DFT-r2SCAN run on near-interfacial O_i defect in an a-HfO2/a-InGa3Zn2O8 stack, 0.0 Å into a-HfO2 from interface 2, q = +2: 2 O neighbours, q = -2: 2 Hf + 1 In + 1 Zn neighbours (remark: one site in one model; the glass itself may hold the carrier; includes a wider rearrangement of the stack; the defect moves or rebonds away from this site; not converged with the cell's size; the same calculation in HSE06 missed its lab check) finished: E_t − E_v (0/-2), a-InGa3Zn2O8 = 0.79 eV